Formula	Symmetry	Case	Functional	Remark	Result
LaYO$_2$F$_2$	#160	-	hybrid DFT (HSE06)	-	computed smallest direct gap 6.185 eV
Zn$_4$S$_3$Se	#156	-	revPBE+D3	-	volume 20.0 Å³ per atom
fluorite-type NiSi$_2$	-	+1.2% uniaxial deformation along [001]	DFT (PBE)	without LO-TO splitting	highest zone-center phonon frequency 317 cm⁻¹
Mg4Ta2Se9	P-3c1	-	DFT (PBE)	doubtful: it includes the strain energy of another functional's geometry	formation energy -0.90 eV per atom
GeSi$_2$O$_6$	#21	-	DFT-LDA	-	volume 14.1 Å³ per atom
HfSTe	-	nanosheet, biaxially strained in plane by -0.5%	DFT (PBEsol)	without LO-TO splitting	highest zone-center phonon frequency 299 cm⁻¹
SnS	-	nanosheet, biaxially strained in plane by +3%	DFT (r2SCAN)	doubtful: it relaxed to a cell whose proportions differ from the given one's by over 8%; without LO-TO splitting	highest zone-center phonon frequency 320 cm⁻¹
Ta$_3$NbO$_{10}$	#6	-	HSE06@PBE	-	computed band gap 4.01 eV
IrPtCo2Cu2	P3m1	+0.5% uniaxial strain along [0001]	DFT (PBEsol)	-	net magnetic moment 0.62 μB per atom
KAsSiO	R3m	-	HSE06@PBE	-	computed smallest direct gap 1.415 eV
Ru$_2$Ni	#164	-	DFT (PBE)	-	volume 13.0 Å³ per atom
RuWCN	#31	-	DFT-LDA	-	computed band gap 0.00 eV
ScSi$_2$NbO$_8$	#119	-	DFT (PBE)	-	hole mass (harmonic mean over directions) 2.568 m_e; shear modulus (Hill average) 100.5 GPa; Young's modulus (Hill average) 259.6 GPa; elastic constant C11 371.6 GPa; elastic constant C12 67.62 GPa
CoAg	#194	-	DFT (PBE)	doubtful: it includes the strain energy of another functional's geometry	formation energy 0.46 eV per atom
GaAlN$_2$	#123	-	PW91	-	volume 9.2 Å³ per atom
Ti5VO10	Amm2	-	DFT (PBE)	doubtful: it includes the strain energy of another functional's geometry	formation energy -2.85 eV per atom